First-principles data

Crystal, Space group, Functional, Result
Ni3 Pt2 Y3, P-62m, BEEF-vdW, calculated band gap 0.00 eV
Ca1 Ga2 Sb1, P4/mmm, GGA-PBEsol, energy of formation -0.42 eV/atom